{"formula": "amorphous SnO2 containing an H_i defect", "case": "N = 156 atoms, sample 5", "xc": "HSE06 (relaxed in HSE06)", "remark": "a learned potential made the glass; the activation energy is too high, to judge by measurements on In-Ga-Zn oxides", "long-range migration barrier from the deepest site (charge +1) [eV]": 1.12}
{"formula": "ordered In0.5Al0.5P", "sg": "P-4m2, #115", "case": "point defect Ga(Al), using elemental reference phases for the atomic chemical potentials", "xc": "rev-vdW-DF2 with HSE06 band edges", "remark": "not checked against measurements", "formation energy with Fermi level in mid gap [eV]": 0.54, "most stable charge with Fermi level in mid gap [e]": 0.00}
{"formula": "otherwise H-covered 4H-SiC(0001)", "case": "reaction PH3(g) → PH2* + H* (dissociative adsorption) at two neighbouring top atoms (bare Si and bare Si), 0.98 nm² cell", "xc": "r2SCAN+rVV10", "length of the new P-Si bond in the product [Å]": 2.28, "length of the new H-Si bond in the product [Å]": 1.49}
{"formula": "6-fold site of α-AlF3(01-12)", "case": "reaction Al* + 3 F* + 3 Hhfac(g) → Al vacancy + Al(hfac)3(g) + 3 HF(g) at a top Al atom (originally bonded to 6 F), cell area 1.92 nm²", "xc": "ωB97M-V//r2SCAN+rVV10", "remark": "r2SCAN+rVV10 missed its lab check on which materials etch", "overall reaction energy per atom removed [eV]": 3.93}
{"formula": "amorphous H12Si108 (a-Si:H, 10 at.% H)", "case": "reaction Si-H + HCl → Si-Cl + H2 of one molecule with one Si-H bond, at one 1.5 Å bond picked for a low product, with the attacked Si bonded to 1 H and 3 Si, and the leaving H to 1 Si, before the molecule comes", "xc": "r2SCAN+rVV10", "remark": "a learned potential made the glass", "Bader charge of the attacked Si [e]": 0.71, "Bader charge of the leaving H [e]": -0.63}
{"formula": "antipolar orthorhombic (Pbca) HfO2 with Sr on 3.12% of the cation sites, compensating vacancies on 1.56% of the O sites and uncompensated vacancies on 3.12% of the O sites", "case": "stress-free, one quasi-random Hf31SrO61 cell", "xc": "GGA-PBEsol", "remark": "not checked against measurements", "shortest edge of the pseudocubic cell [Å]": 4.999, "middle edge of the pseudocubic cell [Å]": 5.056, "longest edge of the pseudocubic cell [Å]": 5.231}
{"formula": "reaction ZrCp2Cl2* + H* → ZrCpCl2* + CpH* on Al-terminated D023-ZrAl3(110)", "xc": "rev-vdW-DF2", "remark": "this method missed its lab check; a lower path, on which other bonds change too, may exist; only an estimate, as no saddle converged", "activation barrier from the separately adsorbed reactants [eV]": 1.53}
{"formula": "Rh(C2H4)2(acac) adsorbed on Rh(111) precovered with 10.2 Si per nm²", "case": "1.57 nm² cell, acac: acetylacetonate", "xc": "RPBE//rev-vdW-DF2", "remark": "the same calculation in rev-vdW-DF2 missed its lab check on clean surfaces; the surface itself rearranges; a bond is so stretched that an adsorbate may be little more than its pieces; an adsorbed state may be short-lived", "adsorption energy (negative if bound) [eV]": -1.48}
{"formula": "an extra Ag atom in amorphous Ni50Zr50", "case": "relaxed from the largest voids, mean over sites", "xc": "r²SCAN", "remark": "this method missed its lab check; a learned potential made the glass; single hops understate the barrier to diffusion", "barrier of the easiest single hop [eV]": 1.27}
{"formula": "bixbyite indium(III) oxide", "sg": "Ia-3, #206", "case": "point defect Pd(In), charge 0, spin 1/2, on the In site with 6 O at a mean 2.18 Å, about Ci symmetry, nucleus: In with 6 O at 2.13 to 2.23 Å, 3.32 Å from the atom with the most spin, mean of 2 alike", "xc": "PBEsol on HSE06 geometries", "remark": "rough, as it's sensitive to the k-mesh; the isotropic part lacks core polarization", "isotropic ¹¹⁵In hyperfine coupling a [MHz]": -10.3, "axial ¹¹⁵In hyperfine coupling b (A∥ = a + 2b) [MHz]": 0.15}
{"formula": "SnSSe (S-Sn-Se upward) on PtSe2, AbC AcB stacked heterobilayer", "case": "stacking sequence read from the bottom up, capital letters denote anions, lattice-matched by strain", "xc": "DFT-LDA", "remark": "not checked against measurements; rough, as the gap is nearly or fully closed", "interlayer spacing between the facing atomic planes [Å]": 2.672, "electrostatic potential step (vacuum above minus below) [mV]": 368.3, "interlayer shear mode of rigid layers [cm-1]": 19.7, "interlayer breathing mode of rigid layers [cm-1]": 25.7}
{"formula": "clean amorphous Al2O3 surface", "case": "etch step COF2(g) → COF (on 1 Al and 1 O) + F (on 1 Al), with the surface's O-Al parted (COF2 breaking its C-F bond), in-plane cell area of 1.11 nm²", "xc": "r2SCAN+rVV10", "remark": "one patch of a glass that a learned potential made; the saddle covers only a later part of the step; so low a frequency is only rough", "lower bound on the transition state's imaginary frequency [cm-1]": 124}
{"formula": "monoclinic zirconium dioxide", "case": "point defect Ti(Zr), μ_tot(q = 0) = 0 μB, μ_tot(q = -1) = 1 μB", "xc": "r²SCAN", "remark": "the host also self-traps holes; from an extrapolated curve; such barriers missed their lab check, and real ones can be far lower", "Marcus capture barrier (hole capture at charge -1) [eV]": 1.83}
{"formula": "tantalum diboride", "sg": "P6/mmm, #191", "case": "one excess Ni atom, on a B site, having kicked out the B atom", "xc": "r²SCAN", "magnetic moment of Ni [μB]": 0, "relaxation volume [Å³]": 17.3, "shortest Ni-B distance [Å]": 1.92}
{"formula": "reaction TiCp2(NH)* + H* → TiCp(NH)* + CpH* on N/Ti-terminated TiN(100)", "xc": "r2SCAN+rVV10//rev-vdW-DF2", "remark": "this method puts whole depositions too far uphill", "reaction energy (each species adsorbed separately) [eV]": 0.61}
{"formula": "gaseous S2F2", "case": "name: disulfur difluoride", "xc": "binary-encounter-Bethe (BEB) theory on G0W0 levels//ωB97X-D3(BJ)", "remark": "not checked against measurements", "total electron-impact ionization cross section at 100 eV [Å²]": 8.53, "total electron-impact ionization cross section at 200 eV [Å²]": 7.18, "total electron-impact ionization cross section at 500 eV [Å²]": 4.43, "total electron-impact ionization cross section at 1000 eV [Å²]": 2.74}
{"formula": "the aqueous conversion of [B(C2H4NO2)(C2H5NO2)(OH)2] (tetrahedral, singlet, ligand bound by 1 amine N and 1 carboxyl O, protonated at amine N) to [B(C2H4NO2)2(OH)] (tetrahedral, singlet, ligand bound by 2 amine N and 1 carboxyl O)", "case": "balanced by liquid water; ligand, in any protonation state: glycinate", "xc": "LC-ωPBE-D3(BJ)/SMD//B3LYP-D4 with no outer waters", "remark": "not checked against measurements", "standard Gibbs energy change at 25 °C [kJ/mol]": -6.5}
{"formula": "fivefold-coordinated site on ScF3(100)", "case": "reaction Sc(CF3COO)3* → Sc vacancy + Sc(CF3COO)3(g) at a top Sc atom (originally bonded to 5 F), cell area 1.62 nm²", "xc": "ωB97M-V//r2SCAN+rVV10", "remark": "not checked against measurements; a state may be metastable; includes a rearrangement of the surface; the vacancy's form may be peculiar to r2SCAN+rVV10", "desorption energy of the etch product [eV]": 6.23}
{"formula": "amorphous oxide of In and Ga in the atomic ratio 3:1", "case": "O atom (bonded to 2 In and 1 Ga at 1.85 to 2.13 Å) (the higher in coupling of 2 such), non-defective cell, melt-quench realization 6", "xc": "LAK on r2SCAN geometries", "remark": "such values missed their lab check; a learned potential made the glass", "quadrupole coupling C_Q of ¹⁷O [MHz]": 4.92}
{"formula": "zircon (ZrSiO4)", "case": "point defect P(Si), charge 0, spin 1/2, about Cs symmetry, nucleus: Zr with 8 O at 2.19 to 2.33 Å, with the most spin", "xc": "PBEsol on HSE06 geometries", "remark": "hardly checked against measurements for such a metal; this charge is never the stable one; not a gapped ground state in this method; the orbital term is left out, and may be large; the isotropic part lacks core polarization", "axial ⁹¹Zr hyperfine coupling b (A∥ = a + 2b) [MHz]": 17.7}
{"formula": "platinum dialuminide", "sg": "Fm-3m, #225", "case": "fluorite structure, uniaxial compression along [100], other stress components relaxed", "xc": "r²SCAN", "remark": "past the first instability in r2SCAN", "strain energy (at 12% compressive strain) [meV/atom]": 114.2, "strain energy (at 14% compressive strain) [meV/atom]": 166.9, "strain energy (at 16% compressive strain) [meV/atom]": 233.8, "strain energy (at 18% compressive strain) [meV/atom]": 316.3, "strain energy (at 20% compressive strain) [meV/atom]": 417.6, "strain energy (at 22% compressive strain) [meV/atom]": 541.5}
{"formula": "AlN(10-10) slab with a single H adsorbed on every top-layer N and a single OH on every top-layer Al", "case": "band of the antisymmetric Hf-N stretch of N bonded to two C and Hf (mixed with the rock of CH3 bonded to N; skeletal bend at N bonded to two C and Hf; 2 modes per cell) at the reacting site after the step O-H* + Hf(NMe2)4 → O-Hf(NMe2)3* + HNMe2, simulation cell of 0.9 nm²", "xc": "rev-vdW-DF2", "remark": "not checked against measurements; the product may have lower forms", "infrared intensity (per cell, field normal to the surface) [km/mol]": 2.5}
{"formula": "Si replacing Cu at the Σ5 [001](310) symmetrical tilt boundary of fcc Cu", "case": "1 Si per 0.20 nm² of GB, tension ⊥ GB, 0 K, fixed lateral cell, 40-site bicrystal, min. lateral size 3.6 Å, GB–GB distance 12 Å", "xc": "RPBE", "remark": "not checked against measurements; too small to tell from the scatter between runs", "change in the ideal tensile strength from the clean boundary's [%]": 2.7}
{"formula": "gas-phase dissociative ionization e⁻ + NbCl5(NCMe) → NbCl4(NCMe)⁺ + Cl + 2 e⁻", "case": "NCMe: acetonitrile", "xc": "ωB97M-V//ωB97X-D3(BJ)", "remark": "not checked against measurements", "thermochemical threshold energy at 0 K [eV]": 9.91}
{"formula": "clean rutile GeO2(110)", "case": "ordered monolayer of the alcohol C12H26O (R-OH → RO* + H*, R = dodecyl, H* on a surface anion), packing density 2.8 molecules/nm², 1 per supercell", "xc": "r2SCAN+rVV10 on rev-vdW-DF2 geometries", "remark": "not checked against measurements; sensitive to the slab's thickness", "reaction energy per molecule (from the uncoated surface and the gas, negative if favourable) [eV]": -2.63}
{"formula": "amorphous InGaZnO4 (a-InGaZnO4)", "case": "O atom (bonded to 3 In and 1 Ga; 3.56 Å from the defect) at an O vacancy with one H 2.6 Å away (charge -1; as H on metal; the missing O was bonded to 1 In, 1 Ga and 1 Zn; the metals nearest to the vacant site are In at 1.5 Å, Ga at 1.6 Å, Ga at 2.6 Å, Ga at 3.5 Å and Ga at 3.6 Å)", "xc": "r²SCAN", "remark": "such values missed their lab check; a learned potential made the glass; the structure isn't a minimum in HSE06; metals trap two of the electrons, and in HSE06 such forms are almost never as stable as charge +1", "quadrupole coupling C_Q of ¹⁷O [MHz]": -2.30, "field-gradient asymmetry η": 0.85}
{"formula": "amorphous In-Ga-Zn oxide (In:Ga:Zn = 3:1:2)", "case": "O atom (bonded to 3 In and 1 Zn; 3.29 Å from the defect) at interstitial H (charge -1; as H on metal; nearest metals Zn at 1.6 Å, Zn at 1.8 Å, Zn at 3.0 Å, Zn at 3.6 Å and Ga at 3.7 Å)", "xc": "HSE06 on r2SCAN geometries", "remark": "such values missed their lab check; a learned potential made the glass; usually not the lowest form at this charge; includes a lasting rearrangement of the glass", "quadrupole coupling C_Q of ¹⁷O [MHz]": -1.30}
{"formula": "F⁻-induced Si–N bond scission in Si(NH2)3-NH2 (a cluster representing silicon nitride) in water", "case": "etchant at 1 mol/L, no additional explicit waters, associative path", "xc": "PBE0-D3(BJ)/SMD//B3LYP-D4", "remark": "this method missed its lab check; with so few waters the separated reactants lie too high, so the etchant seems too reactive", "Gibbs energy of the reactant complex relative to the separated reactants (25 °C) [kJ/mol]": 6.1, "Gibbs energy of the first transition state relative to the separated reactants (Si-F forms, 25 °C) [kJ/mol]": 37.0, "Gibbs energy of the intermediate relative to the separated reactants (adduct, 25 °C) [kJ/mol]": 14.0, "Gibbs energy of the second transition state relative to the separated reactants (Si-N breaks, 25 °C) [kJ/mol]": 109.2, "Gibbs energy of the product complex relative to the separated reactants (25 °C) [kJ/mol]": 48.9}
{"formula": "(101) surface of α-cristobalite SiO2 with 4.9 Q³ silanols/nm²", "case": "band of the antisymmetric Hf-N stretch of N bonded to two C and Hf (mixed with the rock of CH3 bonded to N; symmetric N-C stretch of CH3 bonded to N; one mode per cell) at the reacting site after the step La-O-H* + Hf(NMe2)4 → La-O-Hf(NMe2)3* + HNMe2 (earlier: LaCp3 binds at O-H and loses Cp as CpH, then H2O replaces the grafted group's Cp with OH, releasing CpH (twice)), simulation cell of 1.6 nm²", "xc": "GGA-PBEsol", "remark": "such values missed their lab check in r2SCAN+rVV10; another conformer than in r2SCAN+rVV10; other bonds also changed, which the equation doesn't show; the product may have lower forms", "harmonic wavenumber [cm-1]": 524}
{"formula": "monoclinic hafnia", "case": "Nb(Hf)–Si(Hf), charge -2, spin 1/2, about C1 symmetry, nucleus: Nb with 7 O at 2.09 to 2.30 Å, part of the defect and with the most spin", "xc": "HSE", "remark": "transition-metal guests' couplings missed their lab check; may be spin-contaminated; much of the isotropic part may be the PAW potential's error; the PAW potential put a test molecule's isotropic part far off; the orbital term is left out, and may be large", "principal ⁹³Nb hyperfine value (smallest in size) [MHz]": -409, "principal ⁹³Nb hyperfine value (middle in size) [MHz]": -531, "principal ⁹³Nb hyperfine value (largest in size) [MHz]": -624, "core-polarization part of the isotropic ⁹³Nb hyperfine coupling [MHz]": -88.5}
{"formula": "single Ti atom adsorbed on free-standing monolayer 2H-WSe2 under −2% biaxial strain", "xc": "dielectric-dependent range-separated hybrid r2SCAN", "remark": "such values missed their lab check", "transition level above valence band (+2/+1) [eV]": 0.18, "transition level below conduction band (+2/+1) [eV]": 2.49, "transition level relative to the vacuum level (+2/+1) [eV]": -5.52}
{"formula": "H3PO4-mediated Si–N bond cleavage in the SiF3-NHSiH3 cluster model of SiN_x in water", "case": "etchant at 1 mol/L, no additional explicit waters, associative path", "xc": "r2SCAN-D4/SMD//B3LYP-D4", "remark": "this method missed its lab check; ωB97M-V's Si-N barriers are far below those from measured etch rates", "Gibbs energy barrier at 25 °C (largest rise from the reactants or any minimum reached first) [kJ/mol]": 34.4, "log10 of the Eyring rate per bond in s⁻¹ (25 °C, 1 mol/L of etchant)": 6.8}